Calculations on triclinic In5 Sb3 Sn1 Te1 [P1] with r2SCAN yield a cell volume per atom of 35.8 A^3/atom.

Calculations on HgCd4S5 [R3m] with Boltzmann equation in r²SCAN+rVV10 yield a r2SCAN BTE coherent share of κ$_{lat}$ at room temperature of 7.32 %, a max/min LTC anisotropy at room temperature (DFT-r2SCAN + BTE) of 3.14, a r2SCAN BTE phonon thermal conductivity κ$_{ph}$ in the direction of poorest heat conduction at room temperature of 0.73 W/(m·K), a mean relative spectral width of the phonon modes at room temperature from Boltzmann transport theory at the r²SCAN level of 4.23 % and an average lattice thermal conductivity at room temperature (r2SCAN+rVV10) of 1.78 W/(m·K).

With Boltzmann equation in r²SCAN, we obtain for BaS3 [P-421m] a r2SCAN BTE coherent share of κ$_{lat}$ at room temperature of 4.82 %, a ratio of the largest to the smallest principal lattice thermal conductivity at room temperature calculated with r2SCAN of 1.09, a minimum over directions of the r2SCAN lattice thermal conductivity (LTC) at room temperature of 1.68 W/(m·K), a mean relative phonon linewidth at room temperature (r2SCAN) of 3.6 % and an average lattice thermal conductivity at room temperature from the Boltzmann transport equation with r2SCAN of 1.78 W/(m·K).

With r2SCAN, we obtain for the (211) surface of NaHg7 [Fm-3m] a γ$_{surf}$ of 0.29 J/m^2.

With r2SCAN, we obtain for a (010)-oriented surface of M-yttrium orthoniobate an IP of 7.76 eV.

Calculations on monoclinic HgCd$_2$S$_3$ (mercury cadmium sulfide) [Cc] (temperature: 300, bands: hse06, carriers: electrons, doping: 18) with phonons at Γ and the response to a field (r²SCAN) yield a static dielectric constant used in AMSET of 12.5 and an effective PO phonon energy ħω_PO of 26 meV.

With r²SCAN+rVV10, we obtain for orthorhombic Ga2 Li2 S6 Si1 [Fdd2] a binding energy of the indirect exciton with lattice screening of 0.1931 eV, an E$_B$ of the lowest-lying exciton with ionic screening included of 0.1931 eV, a radius of the lowest-energy exciton including ionic screening of 5.1 Å, a phonon energy ħω below which 90% of the lattice screening arises of 66 meV and a proportion of the lowest exciton's binding energy removed by lattice screening, whether it is direct or indirect of 42 %.

With G0W0 from r²SCAN (with r²SCAN's spin-orbit coupling added), we obtain for triclinic Ba$_2$Te$_3$ (barium telluride) [P$\bar{1}$] a theoretical minimum direct band gap (G0W0+SOC) of 1.91 eV and a theoretical direct QP gap minus fundamental QP gap (G_0W_0, SOC included) of 0.00 eV.

Calculations on Chevrel-phase NdMo$_6$S$_8$ with r²SCAN+rVV10 yield a signed spin polarisation of the current (majority +, minority −) of 0.00 %, a square root of the Fermi-surface average of v_F² of 2.03 10⁵ m/s, a smallest unscreened plasma frequency for any polarisation direction of 1.13 eV, a resistivity scaling figure of merit ρ$_0$ × λ of 46.5 10⁻¹⁶ Ω m², a ρ × λ (best axis) of 24.5 10⁻¹⁶ Ω m² and a worst-axis ρλ product of 84.6 10⁻¹⁶ Ω m².

Calculations on ThRhSn [P-62m] with r²SCAN with the coupling to phonons yield a r2SCAN Sommerfeld coefficient of 1.93 mJ/(mol K²).

Calculations on the (103) surface of SrRh2Ge2 [I4/mmm] with r2SCAN yield a γ$_{surf}$ of 1.12 J/m^2.

Calculations on hexagonal Hf$_4$GaC$_3$ (hafnium gallium carbide) [P6$_3$/mmc] with r2SCAN yield a magnetic moment of 0.00 μ_B/atom.

Calculations on CdSbS2Br [C2/m] with strained cells' levels (r²SCAN, without spin-orbit coupling) yield a valence-band deformation potential of 1.6 eV.

Calculations on Ba2LaCu2NbO8 [Ima2] with r²SCAN+U yield a formation energy from the elements of -2.68 eV atom⁻¹.

With r2SCAN, we obtain for Cu3AsSe4 [Pmn21] a ρ of 5.66 g/cm^3, an energy above the convex hull of competing phases of 8 meV atom⁻¹ and a cohesive energy of the solid of 3.27 eV atom⁻¹. Experiment gives Cu3AsSe4 (sphalerite) a density of 5.61 g/cm³ (experimental).

With HSE06, we obtain for monoclinic Ge1 S6 Si2 [C2/c] a theoretical VBM–CBM gap of 2.80 eV.